Pb$_{2}$Cs$_{4}$Cl$_{4}$IBr$_{3}$ (Amm2, orthorhombic)
functional: HSE
remark: doubtful: it includes the strain energy of another functional's geometry
formation energy: -1.66 eV per atom